Simulation summary

Within optB88-vdW, TiAl2GaO6 (titanium aluminum gallium oxide) [R3] (remark: doubtful: it includes the strain energy of another functional's geometry) is found to have a formation energy of -3.0 eV per atom. Within PBE, CsRbSe3 [Cmc21] is found to have a formation energy of -0.8 eV per atom. Pb2HfRuO6 (lead hafnium ruthenium oxide) [P4/mmm] was studied in MACE-MPA-0 (machine-learned potential), where its formation energy equals -1.9 eV per atom. Within PBE, Hf5N5O2 [C2/m] is found to have a formation energy of -2.1 eV per atom.